{"compound": "amorphous In-Zn oxide (In:Zn = 1:2)", "system": "O atom (of a hydroxyl; neighbours Zn at 1.96 Å (which has 5 O), Zn at 2.02 Å (4 O), Zn at 2.03 Å (4 O); H at 0.968 Å; 0.97 Å from the defect) at interstitial H (charge +1; as a hydroxyl; nearest metals Zn at 2.5 Å, Zn at 2.6 Å, Zn at 2.6 Å, Zn at 2.7 Å and Zn at 2.9 Å), 1 eV broadening, energy scale calibrated to ZnO's measured peak", "method": "r2SCAN with a full core hole", "remark": "not checked against measurements; a learned potential made the glass", "absolute height of the 1st of 4 peaks in the oxygen K-edge absorption spectrum [Mb]": 1.10, "maximum cross-section σ_max of O K-edge absorption peak 2 of 4 [Mb]": 1.18, "O K-edge XANES intensity at the top of peak 3 of 4 (as a cross section) [Mb]": 0.62, "absolute height of the 4th of 4 oxygen K-edge XAS peaks [Mb]": 0.52}